GeSb2S4 (R3m, rhombohedral), biaxially strained by -1.6% in the (0001) plane
functional: DFT-LDA
strain energy Es: 4.122 meV atom⁻¹
average in-plane normal stress (+ tensile, − compressive): -1.932 GPa

PbCdSe2 (Cm), on the lattice of PbCdS2
functional: DFT (PBE)
me*: 0.45 m₀

Fe2Pt3AuNi2 (Pmm2)
functional: EAM (force field)
average volume per atom: 13 Å³/atom

YIn3N4 (Cmmm, orthorhombic), biaxially strained by -0.75% in the (100) plane
functional: DFT (PBE)
unit-cell parameter a: 6.740 angstrom
cell parameter along the b axis: 9.390 angstrom
lattice parameter c: 3.376 angstrom
D_calc: 7.609 g/cm^3
mean distance to the closest neighbouring atom: 2.335 angstrom
shortest center-to-vertex distance in the N coordination polyhedron: 2.299 angstrom

TiVO4 (Cmmm, orthorhombic), lattice fixed to that of WVO4
functional: vdW-DF2
magnetic moment: 0.2 Bohr magnetons per atom

Hf2ZrS6 (P-3m1), +0.75% uniaxial strain along [1-100]
functional: PBE+D3(BJ)
strain energy Es: 0.511 meV atom⁻¹
σ (uniaxial, tension positive): 1.001 GPa

Ga3AsSb2 (I-4m2, tetragonal)
functional: DFT (PBE)
remark: doubtful: it includes the strain energy of another functional's geometry
ΔHf: -0.2 eV atom⁻¹

TaSbO5 (Cmcm, orthorhombic)
functional: DFT (PBEsol)
average volume per atom: 18 Å³/atom

W2F5 (Imma, orthorhombic)
functional: hybrid DFT (HSE06)
remark: doubtful: a missing or small moment may come from starting with too little spin, or none
calculated band-gap energy: 0.0 eV

scandium orthoaluminate (Cm, monoclinic), -0.8% [100] uniaxial strain
functional: SevenNet-l3i5 (machine-learned potential)
strain energy Es: 0.311 meV atom⁻¹
σ (uniaxial, tension positive): -1.117 GPa

Sr2HfMnO6 (P4/mmm, tetragonal)
functional: MACE-MPA-0 (machine-learned potential)
remark: not the ground state
VRH shear modulus G: 95.42 GPa
Young's modulus (Voigt–Reuss–Hill average): 236.0 GPa
elastic stiffness coefficient c11: 306.4 GPa
elastic stiffness coefficient c12: 74.67 GPa
elastic stiffness coefficient c13: 70.84 GPa
elastic stiffness coefficient c33: 298.6 GPa

Sr2PtSO6 (C2/m, monoclinic)
functional: SevenNet-l3i5 (machine-learned potential)
lowest ω_opt(Γ) (< 0 if imaginary): 98.33 cm-1